Computed values

| Crystal | System | Method | Remark | Nuclear quadrupole coupling constant C_Q of ¹⁷O [MHz] |
|---|---|---|---|---|
| amorphous InGaZnO4 quenched at 270 K/ps | O atom (bonded to 2 In and 1 Ga at 1.92 to 2.19 Å), no defects, quench #1 | LAK on r²SCAN geometries | such values missed their lab check; a learned potential made the glass | 2.37 |